WO2Cl2 adsorbed on Si-terminated tetragonal WSi2(112) precovered with 18.5 W per nm², 1.24 nm² cell by rev-vdW-DF2 (remark: this method missed its lab check on clean surfaces; the surface itself rearranges; an adsorbed state may be short-lived; it may split as it lands; the layer is metastable) -> E$_{ad}$ (negative = bound) -7.76 eV